Calculated properties

Nb2O7Se (P-1, triclinic), no spin by r²SCAN+rVV10 -> density 4.75 g/cm³, cohesive energy 5.85 eV/atom
Mn3WO6 (R-3) by r²SCAN+U -> density 6.18 g/cm³
AlN9V8 (P6_3/mmc, hexagonal) by DFT-r2SCAN -> density 6.13 g/cm³, energy above competing phases 31 meV/atom, cohesive energy 6.02 eV/atom, states at Fermi level 0.08 per eV per atom
Cu2N4SiSn3 (P2_1, monoclinic) by r²SCAN+rVV10 -> density 5.15 g/cm³, energy above competing phases 119 meV/atom, cohesive energy 4.48 eV/atom, states at Fermi level 0.18 per eV per atom
Sb3ScTe6 (P2_1/c, monoclinic) by r²SCAN+rVV10 -> density 6.02 g/cm³, energy above competing phases -1 meV/atom, cohesive energy 3.22 eV/atom
CuAuSe2 (C2/m) by r²SCAN+rVV10 -> density 8.84 g/cm³, energy above competing phases 39 meV/atom, cohesive energy 3.44 eV/atom, states at Fermi level 0.26 per eV per atom
ordered GeSe0.5S0.5 (P2_1/m, monoclinic) by r²SCAN+rVV10 -> density 4.76 g/cm³, energy above competing phases 30 meV/atom, cohesive energy 3.72 eV/atom
Zr5C4Sb (P63/mmc) by DFT-r2SCAN -> density 6.94 g/cm³, energy above competing phases 3 meV/atom, cohesive energy 7.11 eV/atom, states at Fermi level 0.19 per eV per atom
CsGaO2 (I-42d, tetragonal) by r²SCAN+rVV10 -> density 5.57 g/cm³, energy above competing phases -119 meV/atom, cohesive energy 4.43 eV/atom
SiS3 (Pmma) by r²SCAN+rVV10 -> density 2.24 g/cm³, energy above competing phases 155 meV/atom, cohesive energy 3.92 eV/atom, states at Fermi level 0.08 per eV per atom
Mg3Sb4ScTi (Pmn2_1, orthorhombic) by r²SCAN+rVV10 -> density 4.83 g/cm³, energy above competing phases 146 meV/atom, cohesive energy 3.37 eV/atom, states at Fermi level 0.21 per eV per atom
ZnFeSe2 (P-1) by r²SCAN+rVV10 -> density 5.27 g/cm³, cohesive energy 3.52 eV/atom